Computed values

formula & functional & distance to the nearest Re atom (at its lowest site) [Å] & height above the clean surface's outermost atom (at its lowest site) [Å] & Bader charge (at its lowest site) [e] & magnitude of its Hirshfeld spin moment (at its lowest site) [μB] & energy in the hcp hollow less that in the fcc hollow [eV] \\
\hline
a single Mo adatom on Re(0001) & r2SCAN+rVV10 & 2.42 & 1.86 & 0.26 & 0.00 & -0.212 \\